Calculated properties

crystal & functional & remark & activation enthalpy at 298 K (one step) [kJ/mol] \\
\hline
gas-phase reaction Co(EtCp)2 → Co + [CH3][CH2][C]1[CH][CH][CH]([CH]2[CH][CH][CH][C]2[CH2][CH3])[CH]1 & RPBE//PBE0-D3(BJ) & the same calculation in ωB97M-V missed its lab check on main-group barriers; the saddle lies below the separated products; a ground state's spin is unsure; a bond opens before this saddle, over an unknown barrier; the products need a change of spin & 252.0 \\